{"compound": "MoCl* → Mo* + Cl* on Si-precovered Mo(110) (14.3 Si/nm²)", "system": "surface cell area 1.12 nm²", "method": "rev-vdW-DF2", "remark": "the barrier may be too high, as the path starts above the reactants' lowest state; the surface itself rearranges", "dTS(Mo-Cl), breaking bond [angstrom]": 2.98, "rigid-slab imaginary frequency at the first-order saddle point, given as a positive number [1/cm]": 23, "net adsorbate charge at the transition state from Bader analysis [e]": -0.46, "ΔZPE‡ (forward) [eV]": -0.01}
{"compound": "elementary step MoO2(NH2)Cl2* → MoO2(NH2)Cl* + Cl* on β-Mo2N(001) (Mo/N termination)", "method": "rev-vdW-DF2", "dTS(Mo-Cl), breaking bond [angstrom]": 3.15, "rigid-slab imaginary frequency at the first-order saddle point, given as a positive number [1/cm]": 73, "net adsorbate charge at the transition state from Bader analysis [e]": -1.67, "ΔZPE‡ (forward) [eV]": -0.01}